Simulation summary

At the an independent-particle absorption spectrum with spin-orbit coupling (PBE, with HSE06's shift) level, Pb(SCN)Cl (P1̄) (gap: HSE06, wavelength: 589, thickness: 500) shows an Abbe number including spin–orbit coupling of 9.8.
According to an independent-particle absorption spectrum with spin-orbit coupling (PBE, with HSE06's shift), AuGaO₃ (Pmma) (gap: HSE06, wavelength: 589, thickness: 500) has an Abbe number including spin–orbit coupling of 9.7.